Calculated properties

Calculations on Ge2ZrO6 (#71) with DFT (PBEsol) yield an electron effective mass m* of 0.24 m₀.
Calculations on Sn6TeS2Se3 (Cm) with DFT (PBEsol) yield a formation enthalpy of -0.40 eV atom⁻¹.